Relaxed structures from a DFT study of Ni on Sn's site in SnO2 (P42/mnm)

They can include metastable forms, forms that only their symmetry keeps from distorting, and reference structures, such as a clean host or a free molecule. Many lattices were held, and may come from another functional. Learned potentials proposed many of the starting structures, and made any amorphous part.

A supercell with the defect (1 Ni, 80 O and 39 Sn atoms, charge -1, net moment 3 μB), relaxed in HSE06:
120
Lattice="9.5191 -4.7596 -6.4013 -4.7596 -9.5191 6.4013 -9.5191 4.7596 -6.4013" pbc="T T T"
O 0.906 -0.911 -11.235
Sn 0 0 -9.654
O 1.444 -3.306 -9.601
O -1.462 -1.453 -9.591
O -3.297 1.459 -9.599
O -3.835 -5.678 -8.001
O -0.936 -3.842 -7.999
O 3.822 -3.836 -8.001
Sn -2.392 -2.373 -8.005
Sn 2.363 -2.378 -8.003
O -3.853 -0.914 -7.996
O 0.915 -0.92 -8.011
O -5.699 0.939 -8.007
O -3.34 -8.105 -6.402
O -1.468 -6.239 -6.401
O 3.302 -6.215 -6.401
Sn -4.761 -4.762 -6.401
Sn -0.019 -4.77 -6.401
Sn 4.759 -4.749 -6.401
O -3.308 -3.299 -6.401
O 1.441 -3.305 -6.401
O 6.197 -3.284 -6.401
O -1.466 -1.456 -6.401
O -6.227 -1.448 -6.401
Sn -4.78 0.027 -6.401
Sn 0 0 -6.401
O -8.051 1.433 -6.401
O -3.297 1.463 -6.401
O -5.665 -8.609 -4.834
O -0.917 -8.611 -4.799
O 3.842 -8.594 -4.804
Sn -7.1 -7.172 -4.807
Sn -2.414 -7.183 -4.818
Sn 2.38 -7.139 -4.802
Sn 7.173 -7.096 -4.817
O -3.835 -5.679 -4.801
O 0.918 -5.684 -4.804
O 5.677 -5.667 -4.799
O -5.671 -3.825 -4.797
O -0.935 -3.841 -4.804
O 3.822 -3.836 -4.801
Sn -7.139 -2.38 -4.8
Sn -2.392 -2.373 -4.798
Sn 2.362 -2.378 -4.799
O -8.608 -0.935 -4.797
O -3.853 -0.913 -4.806
O 0.914 -0.92 -4.792
O -5.699 0.939 -4.796
Sn -7.178 2.412 -4.807
O -1.462 -10.979 -3.197
Sn 0.008 -9.535 -3.198
Sn 4.774 -9.512 -3.203
O -3.298 -8.066 -3.19
O 1.462 -8.066 -3.202
O 6.222 -8.047 -3.216
O -6.203 -6.214 -3.2
O -1.463 -6.231 -3.217
O 3.298 -6.212 -3.202
Sn -9.511 -4.775 -3.204
Sn -4.745 -4.753 -3.198
Sn -0.014 -4.766 -3.204
Sn 4.751 -4.744 -3.198
O -8.057 -3.307 -3.199
O -3.296 -3.288 -3.185
O 1.443 -3.305 -3.201
O -10.982 -1.472 -3.185
O -6.221 -1.453 -3.199
O -1.462 -1.453 -3.212
Sn -9.533 -0.007 -3.198
Sn -4.768 0.016 -3.204
O -3.298 1.46 -3.204
Sn 0 0 -3.149
Sn 2.419 -11.931 -1.594
O 0.94 -10.458 -1.605
O -5.674 -8.6 -1.609
O -0.907 -8.606 -1.595
O 3.848 -8.585 -1.604
Sn -7.122 -7.141 -1.602
Sn -2.368 -7.146 -1.603
Sn 2.38 -7.139 -1.601
O -8.581 -5.683 -1.6
O -3.824 -5.677 -1.597
O 0.911 -5.694 -1.604
O -10.436 -3.852 -1.603
O -5.677 -3.835 -1.598
O -0.924 -3.84 -1.6
Sn -11.932 -2.423 -1.584
Sn -7.139 -2.38 -1.599
Sn -2.346 -2.336 -1.584
Sn 2.341 -2.347 -1.594
O -8.601 -0.925 -1.597
O -3.842 -0.908 -1.603
O 0.905 -0.91 -1.567
O -1.463 -10.982 0
O 3.291 -10.953 0
Sn 0.02 -9.547 0
O -3.293 -8.063 0
O 1.467 -8.071 0
O -10.957 -6.235 0
O -6.201 -6.215 0
O -1.451 -6.22 0
Sn -9.519 -4.771 0
Sn 0.001 -4.757 0
Sn -4.74 -4.749 0
O -8.061 -3.304 0
O -3.291 -3.279 0
O -1.419 -1.414 0
Ni -0.001 -0.001 0
O 0.94 -10.458 1.606
O -5.674 -8.6 1.609
O -0.907 -8.606 1.595
Sn -7.122 -7.141 1.602
Sn -2.368 -7.146 1.603
O -8.581 -5.683 1.6
O -3.824 -5.677 1.597
O -0.924 -3.84 1.6
O -1.462 -10.978 3.198
O -3.298 -8.065 3.19
O -6.203 -6.214 3.2
O -5.666 -8.609 4.833

A supercell with the defect (1 Ni, 80 O and 39 Sn atoms, charge -1, net moment 1 μB), relaxed in HSE06:
120
Lattice="9.5191 -4.7596 -6.4013 -4.7596 -9.5191 6.4013 -9.5191 4.7596 -6.4013" pbc="T T T"
O 0.883 -0.887 -11.31
Sn 0 0 -9.676
O 1.431 -3.28 -9.617
O -1.463 -1.448 -9.607
O -3.279 1.442 -9.614
O -3.824 -5.662 -8.003
O -0.925 -3.827 -8.005
O 3.817 -3.826 -8.005
Sn -2.385 -2.367 -8.01
Sn 2.361 -2.369 -8.01
O -3.85 -0.91 -7.998
O 0.911 -0.915 -8.025
O -5.694 0.946 -8.008
O -3.281 -8.051 -6.401
O -1.432 -6.207 -6.401
O 3.297 -6.215 -6.401
Sn -4.749 -4.757 -6.401
Sn -0.005 -4.753 -6.401
Sn 4.751 -4.75 -6.401
O -3.301 -3.287 -6.401
O 1.443 -3.288 -6.401
O 6.19 -3.284 -6.401
O -6.225 -1.447 -6.401
O -1.461 -1.449 -6.401
Sn -4.778 0.026 -6.401
Sn 0 0 -6.401
O -8.051 1.427 -6.401
O -3.29 1.454 -6.401
O -5.643 -8.631 -4.908
O -0.895 -8.605 -4.798
O 3.826 -8.611 -4.797
Sn -7.097 -7.176 -4.82
Sn -2.393 -7.168 -4.828
Sn 2.38 -7.139 -4.799
Sn 7.153 -7.111 -4.828
O -3.824 -5.663 -4.799
O 0.933 -5.668 -4.797
O 5.655 -5.674 -4.798
O -5.674 -3.827 -4.8
O -0.925 -3.827 -4.798
O 3.817 -3.826 -4.798
Sn -7.139 -2.38 -4.802
Sn -2.385 -2.367 -4.793
Sn 2.362 -2.369 -4.793
O -8.605 -0.933 -4.8
O -3.85 -0.91 -4.805
O 0.911 -0.915 -4.778
O -5.695 0.946 -4.795
Sn -7.182 2.417 -4.82
O -1.481 -10.961 -3.213
Sn 0.011 -9.533 -3.199
Sn 4.773 -9.514 -3.2
O -3.296 -8.071 -3.206
O 1.463 -8.066 -3.199
O 6.219 -8.044 -3.216
O -6.191 -6.239 -3.215
O -1.459 -6.235 -3.216
O 3.297 -6.213 -3.199
Sn -9.509 -4.773 -3.203
Sn -4.746 -4.755 -3.201
Sn -0.014 -4.764 -3.2
Sn 4.749 -4.746 -3.199
O -8.056 -3.307 -3.202
O -3.301 -3.285 -3.185
O 1.431 -3.28 -3.186
O -10.978 -1.475 -3.185
O -6.222 -1.453 -3.202
O -1.463 -1.448 -3.196
Sn -9.533 -0.005 -3.201
Sn -4.77 0.013 -3.202
O -3.278 1.442 -3.189
Sn 0 0 -3.127
Sn 2.423 -11.936 -1.581
O 0.935 -10.465 -1.607
O -5.671 -8.604 -1.624
O -0.91 -8.609 -1.597
O 3.845 -8.586 -1.602
Sn -7.121 -7.15 -1.608
Sn -2.375 -7.152 -1.609
Sn 2.38 -7.139 -1.599
O -8.577 -5.693 -1.603
O -3.835 -5.693 -1.604
O 0.914 -5.693 -1.601
O -5.693 -3.851 -1.604
O -0.936 -3.857 -1.602
O -10.414 -3.846 -1.604
Sn -11.912 -2.408 -1.574
Sn -7.139 -2.38 -1.602
Sn -2.366 -2.351 -1.574
Sn 2.337 -2.343 -1.581
O -8.586 -0.908 -1.604
O -3.865 -0.914 -1.604
O 0.883 -0.888 -1.493
O -1.47 -10.973 0
O 3.292 -10.947 0
Sn 0.019 -9.546 0
O -3.298 -8.07 0
O 1.465 -8.072 0
O -10.95 -6.235 0
O -6.202 -6.231 0
O -1.458 -6.232 0
Sn -9.511 -4.769 0
Sn -4.754 -4.766 0
Sn -0.01 -4.762 0
O -8.056 -3.304 0
O -3.328 -3.312 0
O -1.478 -1.468 0
Ni 0 0 0
O 0.935 -10.465 1.607
O -5.671 -8.604 1.624
O -0.91 -8.609 1.596
Sn -7.121 -7.15 1.608
Sn -2.375 -7.152 1.609
O -8.576 -5.693 1.603
O -3.835 -5.693 1.604
O -0.936 -3.857 1.602
O -1.481 -10.961 3.212
O -3.296 -8.071 3.206
O -6.19 -6.239 3.216
O -5.642 -8.632 4.909
